DFT results

When Cu vacancy in Cu2In2SeS3 (C2) (in the growth that favours it most) is calculated with r2SCAN with HSE06 band edges, the formation energy with Fermi level in mid gap is 0.28 eV.